{"compound": "α-cristobalite SiO2(101) with 4.9 OCH3 per nm² and adsorbed NH3", "system": "coverage 0.61 per nm², intact", "method": "ωB97M-V//r2SCAN+rVV10", "remark": "not checked against measurements; distant slab atoms move, so it may depend on the cell's size; at best metastable, as a reacted form is lower in r2SCAN+rVV10", "E_ads (negative for stable adsorption) [eV]": -0.28}
{"compound": "M-phase (P21/c) HfO2 (110) film with 8 layers of metal ions and vacuum on both sides", "system": "with 1 × (O added as a peroxide) on each face per 38 Å² cell", "method": "r2SCAN+rVV10", "remark": "not checked against measurements", "avg. bond length (cation layer no. 1 from the surface, top/bottom avg.) [Å]": 2.087, "avg. bond length (cation layer no. 2 from the surface, top/bottom avg.) [Å]": 2.140, "avg. bond length (cation layer no. 3 from the surface, top/bottom avg.) [Å]": 2.118, "avg. bond length (cation layer no. 4 from the surface, top/bottom avg.) [Å]": 2.121}